DFT results

Calculations on AgMn$_4$O$_8$ (R$\bar{3}$m) with MS2 yield a calculated band gap of 0.00 eV. Calculations on ordered CsCl$_{0.75}$Br$_{0.25}$ (Pmmm) with MACE-MPA-0 (machine-learned potential) yield a formation energy of -1.98 eV/atom.